| compound | space group | system | theory | result |
|---|---|---|---|---|
| Rh3Pt4 | Immm | -1.2% uniaxial strain along [001] | r2SCAN meta-GGA | largest Rh–ligand distance in the first coordination shell 2.758 Å; average lateral strain 0.391 % |
| orthorhombic NaAs3O4I2 | Amm2 | under 8 GPa | M06 | calculated electronic band gap 2.21 eV |